Computed values

Q: What does r²SCAN+rVV10 give for a (023)-oriented surface of AgTaS3 in Cmcm, No. 63?
A: The surface energy is 0.54 J/m².